Calculations on C on Si's site next to O on C's site in 3C-SiC (F-43m) (3C polytype, charge +1, spin 1/2, about C3v symmetry, nucleus: C with 4 Si at 1.88 to 1.89 Å, 5.13 Å from the atom with the most spin) with PBEsol on HSE06 geometries yield an isotropic ¹³C hyperfine coupling constant of 12.7 MHz, a dipolar part of the ¹³C hyperfine interaction, (A∥ − A_iso)/2 of 0.16 MHz and a spin-up minus spin-down electron count in the atom's Voronoi cell of 0.003 electrons.